Simulation summary

Si in No. 194, hexagonal-diamond structure, in tension along [10-10], other stresses relaxed
functional: r2SCAN
bond length d of the most stretched Si–Si pair at a tensile strain of 27.5%: 2.818 Å

NiSi2 in No. 225, fluorite phase, (001)[110] shear deformation with the remaining strain components free to relax
functional: r2SCAN
remark: past the peak, where the crystal may have given way; past the first instability in r2SCAN
length of the most stretched Si–Si bond at 40.2% shear strain: 2.913 Å